The (110) surface plane of full-Heusler ScPd2Pb (film 4.7 angstroms in thickness) was studied in r²SCAN+rVV10 (remark: doubtful: it includes the strain energy of another functional's geometry), where its surface energy equals 1.2 J m⁻².
Within BEEF-vdW, the (001) surface plane of La2WN4 in Fddd, No. 70 (film 16.4 angstroms in thickness) (remark: doubtful: it includes the strain energy of another functional's geometry) is found to have a surface energy of 1.0 J m⁻².
Within r²SCAN+rVV10, the (010) surface of La2NiRuO6 in P21/c (8.5 Å film) (remark: doubtful: it includes the strain energy of another functional's geometry) is found to have a surface energy of 1.6 J m⁻².
The (0001) surface plane of Fe2Co2Ge in R-3m, No. 166 (film 8.2 angstroms in thickness) was studied in DFT-LDA (remark: doubtful: it includes the strain energy of another functional's geometry), where its surface energy equals 2.6 J m⁻².
The (010) surface plane of InGa3N3As in Cm, No. 8 (film 3.5 angstroms in thickness) was studied in DFT (PBEsol), where its surface energy equals 0.4 J m⁻².
Within r2SCAN meta-GGA, the (11-20) surface plane of SrAuP in P-6m2, No. 187 (film 4.3 angstroms in thickness) is found to have a surface energy of 0.9 J m⁻².
The (100) surface plane of Ba2CdB2O6 in C2/m, No. 12 (film 4.2 angstroms in thickness) was studied in HSE06 hybrid DFT, where its surface energy equals 0.7 J m⁻².
The (10-10) surface plane of ScPd2AgGa2 in P-3m1, No. 164 (film 7.6 angstroms in thickness) was studied in MACE-MPA-0 (machine-learned potential), where its surface energy equals 1.1 J m⁻².